Simulation summary

Within r2SCAN, GaAs (F-43m) with a substitutional zirconium concentration of 1.4×10²¹ cm⁻³ (6.25% of the gallium sublattice) (non-SOC calculation, ordered array of neutral impurities, host at its undoped r2SCAN lattice constants) (remark: not checked against measurements) is found to have a lowest min.-spin Zr d-level centroid in the CB, E − E_VBM of 2.14 eV, a minimum energy of the lowest spin-minority Zr d level in the CB, measured from the valence band maximum of 1.63 eV, a top of the lowest zirconium d level, minority spin, in the conduction band, above the valence band edge of 2.89 eV, an electron filling of the lowest spin-minority Zr d-derived level in the conduction band of 0.0 % and a Zr character of the lowest minority spin Zr d-derived conduction-band level of 42 %.